Computed values

With r2SCAN, we obtain for Mn5Si3-type pentaniobium trisilicide a magnetic moment per atom of 0.0 μ_B/atom. Calculations on Gd4Te7 in Pban with r2SCAN yield a bulk modulus B of 55 GPa. With AMSET (r²SCAN's bands fitted to HSE06's, with spin-orbit coupling), we obtain for BeGeP2 in I-42d (temperature: 300, bands: hse06, carriers: holes, doping: 19) a p-type Seebeck coefficient S (10¹⁹ cm⁻³, 300 K, AMSET) of 308 μV/K, a (S²σ)_max for hole doping (AMSET, T = 300 K) of 41.8 μW/(cm K²), a maximum p-type power factor along the best axis at 300 K from AMSET of 43.0 μW/(cm K²), a ratio of the maximum p-type power factor along the best axis to the worst-axis power factor at the same carrier concentration (AMSET, 300 K) of 1.0 and a maximum p-type thermoelectric figure of merit at 300 K (assumed κ_L) of 0.67. With r2SCAN, we obtain for a (321) slab of V2B in I4/mcm a surface energy γ of 3.7 J m⁻². With r2SCAN, we obtain for cadmium tin diphosphide chalcopyrite a lattice thermal conductivity along the a axis at 300 K from the Boltzmann transport equation with r2SCAN of 16.92 W/(m K), a κ_lat,b (300 K, BTE, r2SCAN) of 16.92 W/(m K), a c-axis phonon thermal conductivity κ_ph at T = 300 K (Boltzmann transport equation, r²SCAN meta-GGA) of 17.47 W/(m K), a r2SCAN BTE mean free path Λ_50 at 50% thermal conductivity accumulation at 300 K of 329.5 nm, a lattice contribution to the thermal conductivity at 300 K (directional average, single isotope per element, r2SCAN + BTE) of 17.85 W/(m K) and a proportion of heat-carrying phonon scattering due to four-phonon interactions in an r2SCAN BTE calculation at 300 K of 17.0 %. When it is measured, the thermal conductivity is 14 W/(m K) (chalcopyrite, 300 K). Calculations on Sc2MgO in P63/mmc with r²SCAN+rVV10 yield a magnetic moment per atom of 0.0 μ_B/atom. With HSE06, we obtain for AuLaO2 in R-3m an ε_∞ of 4.38, a min ω_opt(Γ) of 85 cm⁻¹ and a highest phonon frequency at Γ with the non-analytical term correction of 653 cm⁻¹. Calculations on a (01-18) slab of Co2Fe2Ge in R-3m with r2SCAN yield a surface energy γ of 2.2 J m⁻². With r2SCAN, we obtain for Mg2Ge2As3P in C2 a rigidity modulus of 31 GPa and an E-modulus of 79 GPa. Calculations on Rb2LiScCl6 in Fm-3m with r²SCAN+rVV10 yield a V/N of 25 Å³/atom. Calculations on Ga6Y in P4/nbm with r2SCAN yield a maximum zone-center phonon frequency without the nonanalytic correction of 263 cm⁻¹ and a lowest optical phonon frequency of -20 cm⁻¹. Calculations on BiS2 in C2/m with Boltzmann equation in r²SCAN+rVV10 yield a r2SCAN BTE coherent share of κ_lat at 300 K of 12.00 %, a lattice thermal conductivity anisotropy ratio κ_max/κ_min at 300 K (BTE, r2SCAN) of 3.52, a lowest directional κ_L at 300 K (r2SCAN+vdW) of 0.72 W/(m K), an average frequency-normalised phonon broadening at 300 K from r2SCAN including dispersion interactions of 4.2 % and a direction-averaged lattice contribution to the thermal conductivity at 300 K from Boltzmann transport theory at the r2SCAN level of 1.63 W/(m K). With r²SCAN+U, we obtain for orthorhombic TiGd2O5 a crystal density of 6.59 g cm⁻³ and a decomposition energy (negative if stable) of -25 meV per atom. With r2SCAN, we obtain for a (10-14) slab of WScC2 in R-3m a surface energy γ of 1.3 J m⁻². Calculations on In2Si2O7 (indium pyrosilicate) in C2/m with r2SCAN yield a lattice thermal conductivity along the a axis at 300 K from the Boltzmann transport equation with r2SCAN of 9.09 W/(m K), a κ_lat,b (300 K, BTE, r2SCAN) of 8.17 W/(m K), a c-axis phonon thermal conductivity κ_ph at T = 300 K (Boltzmann transport equation, r²SCAN meta-GGA) of 10.61 W/(m K), a r2SCAN BTE mean free path Λ_50 at 50% thermal conductivity accumulation at 300 K of 57.7 nm, a lattice contribution to the thermal conductivity at 300 K (directional average, single isotope per element, r2SCAN + BTE) of 9.38 W/(m K) and a proportion of heat-carrying phonon scattering due to four-phonon interactions in an r2SCAN BTE calculation at 300 K of 11.1 %. With phonons at Γ and the response to a field (r²SCAN+rVV10), we obtain for Rb3SeS2 in P-62m a relative permittivity ε_r (static, AMSET input) of 5.4 and an effective polar optical phonon energy of 18 meV. Calculations on orthorhombic GeS2 in Fdd2 with r²SCAN+rVV10 yield a crystal density of 2.99 g cm⁻³, a decomposition energy (negative if stable) of 6 meV per atom and a cohesive energy of 3.80 eV atom⁻¹. When GeS2 (Fdd2) is measured, the density is 2.94 g/cm³ (orthorhombic, single crystal). When GeS2 (phase not stated) is measured, the cohesive energy is 3.63 eV per atom (heats of formation). Calculations on Li5H4 in P-3m1 with r²SCAN+rVV10 yield a width of the transparency window above the lowest plasmon of 2.31 eV, a spectral width of the hyperbolic region of 1.23 eV, a chroma √(a*² + b*²) of 6, a L* colour parameter of 35, a red–green coordinate a* of -1 and a b* value of -6. With r2SCAN, we obtain for CdSc2Se4 in Fd-3m a theoretical VBM–CBM gap of 0.9 eV. With r²SCAN+U, we obtain for ZnCuSrF7 in P2_1/c a V/N of 12 Å³/atom. Calculations on VInCuO5 in P2_1/c with r²SCAN+U yield a maximum zone-center phonon frequency without the nonanalytic correction of 932 cm⁻¹, an IR intensity ratio I_max/ΣI of 11 %, an I_IR of the most intense line of 685 km/mol per formula unit, a volume-normalised total infrared band strength of 64.10 km/mol per Å³ and a frequency ω of the phonon with the highest infrared intensity of 766 cm⁻¹. Calculations on olivine-type Mg2SiSe4 with HSE06 yield a theoretical VBM–CBM gap of 3.1 eV. With perturbation theory (r²SCAN), we obtain for Al2BeS4 in I-42m an AMSET input high-frequency relative permittivity of 4.7. Calculations on a (010) slab of RuC4O4 (ruthenium tetracarbonyl) in Ibam with r²SCAN+rVV10 yield a surface energy γ of 0.1 J m⁻². With r2SCAN, we obtain for NbZrC2 in R-3m a phonon-limited resistivity at 300 K along the most conductive direction (r2SCAN) of 20.34 μΩ-cm, a resistivity anisotropy ρ_max/ρ_min (r2SCAN) of 1.19, a phonon-limited resistivity at 77 K from the Ziman formula (r2SCAN) of 2.10 μΩ-cm, a temperature coefficient of the phonon-limited resistivity at 300 K in r2SCAN of 0.449 % per K, a Drude relaxation time at 300 K (r2SCAN) of 6.6 fs and a plasma energy ħω_p (r2SCAN) of 5.69 eV. Calculations on a (112) slab of Ca2GeO4 (dicalcium germanate) in Cmc2_1 with r2SCAN (remark: perhaps lowered by a distortion) yield a surface energy γ of 0.8 J m⁻². With HSE06, we obtain for Zn2GeS4 in I-42m an electron complexity factor (HSE06) of 0.9, a smallest principal electron effective mass (HSE06) of 0.30 m0, a maximum eigenvalue of the electron effective mass tensor at the HSE06 level of 0.40 m0, a min[E_CB2(k) − E_CB1(k)] for k near the CBM (HSE06) of 0.69 eV, an assured n-type complexity factor calculated with the HSE06 hybrid functional of 0.9 and an assured electron density-of-states effective mass (HSE06) of 0.31 m0. With r2SCAN, we obtain for the (130) surface of Ti4N5 in I4/m a surface energy γ of 1.3 J m⁻². Calculations on Al2C2N2 in P-4m2 with r2SCAN yield a rigidity modulus of 40 GPa and an E-modulus of 108 GPa. With r2SCAN, we obtain for Pt3Pd3Ti2 in P6_3/mmc a resistivity ρ at 300 K of 23 μΩ-cm. Calculations on TiO2-II in Pbcn with HSE06, on the structure from r²SCANh, of the electrons alone, at long wavelengths yield a refractive index n (HSE06) of 2.431 and a birefringence Δn calculated with HSE06 of 0.199. As measured, TiO2 (phase not stated) has a refractive index of 2.7 (in the visible) and a size of the birefringence of 0.287 (single crystal). With Boltzmann equation in r²SCAN, we obtain for Ga2BaSiSe6 in P1 a r2SCAN BTE coherent share of κ_lat at 300 K of 14.32 %, a lattice thermal conductivity anisotropy ratio κ_max/κ_min at 300 K (BTE, r2SCAN) of 1.17, a r2SCAN BTE phonon thermal conductivity κ_ph in the direction of poorest heat conduction at 300 K of 0.66 W/(m K), an average relative linewidth ⟨Γ/ω⟩ at 300 K from the r2SCAN phonon Boltzmann equation of 2.52 %, a direction-averaged lattice contribution to the thermal conductivity at 300 K from Boltzmann transport theory at the r2SCAN level of 0.70 W/(m K) and a direction-averaged κ_L (r2SCAN, 300 K, 20 nm grains) of 0.448 W/(m K).